First-principles data

Ba2SiS4 (Ama2); r2SCAN+rVV10 shifted to the HSE06 gap; index of refraction for a-polarized light (589 nm) 2.19; n (E ∥ b, λ = 589 nm) 2.16; nc(589 nm) 2.21